indium substituting for hafnium near the interface of amorphous HfO₂ on amorphous InGaZn₄O₇, a-HfO₂ side, 0.7 Å from interface 1, site with 5 O nearest neighbors
functional: TASK
remark: one site in one model; a metastable level in HSE06; involves a charge at which the stack's own anions bond to each other; the same calculation in HSE06 missed its lab check
transition level above valence band of amorphous InGaZn4O7 (+1/0): 0.49 eV